Within r2SCAN meta-GGA, an extra Rb atom in amorphous Al2O3 (charge +1, mean over cells) (remark: a learned potential made the glass) is found to have a Bader net charge q_B of Rb at the initial site of the migration path of 0.82 e, an initial-state total magnetic moment for migration of 0 μ_B, a shortest interatomic distance to Rb in the initial state of migration of 2.61 Å and a strain energy of the glass in the initial state of migration of 0.72 eV.